r²SCAN predicts that the 96 O atoms in a-InGaZnO4 model prepared by cooling at 3 K/ps (sample 5, generated by quenching, no defect introduced) (remark: not checked against measurements; a learned potential made the glass) has an initial-state O 1s BE shift vs. the overall O mean, averaged over the 6 atoms with 2 In and 2 Zn nearest neighbors of -0.24 eV, an initial-state O 1s BE shift vs. the overall O mean, averaged over the 6 atoms with 3 In and 1 Ga nearest neighbors of 0.27 eV, an initial-state O 1s BE shift vs. the overall O mean, averaged over the 3 atoms with 3 In and 1 Zn nearest neighbors of 0.02 eV, an initial-state O 1s BE shift vs. the overall O mean, averaged over the 10 atoms with 1 In and 2 Ga nearest neighbors of 0.20 eV, a mean deviation of the initial-state 1s binding energy from the all-oxygen average for the 18 oxygen atoms bonded to 1 In, 1 Ga and 1 Zn of -0.06 eV and a mean deviation of the initial-state 1s binding energy from the all-oxygen average for the 8 oxygen atoms bonded to 1 In, 1 Ga and 2 Zn of 0.30 eV.
LAK + defect scattering theory gives Ta at the Ni position in cubic nickel monoaluminide (Pm-3m) (remark: not checked against measurements) a Δρ0/c in the dilute limit of 21.3 μΩ cm per at.%.
r²SCAN with HSE06 band edges gives Ta on Al's site in GaAl7N8 (Cm) (an ordered alloy, on the 4b site with 4 N neighbours at a mean 1.89 Å, in the growth that favours it most, with chemical potentials relative to the elements of -1.4 eV for Ta and -1.96 eV for Al) (remark: the defect may not keep this charge in a larger cell; not checked against measurements) an E_form at the VBM (q = -2) of 14.64 eV.
rev-vdW-DF2 predicts that the SiBrCl2 adsorbate on a Sc/Si-terminated ScSi(010) slab (bulk axes c < a < b) (remark: the program warned about an electronic state; some starts fell apart, so it may be short-lived) has a shortest Cl–Sc bond length between adsorbate and surface of 2.59 Å, a shortest Si–Sc bond length between adsorbate and surface of 2.71 Å, a shortest Br–Sc bond length between adsorbate and surface of 2.85 Å, a longest Cl–Si bond in the adsorbed species of 2.28 Å and a d_Si–Br of the adsorbed species of 2.66 Å.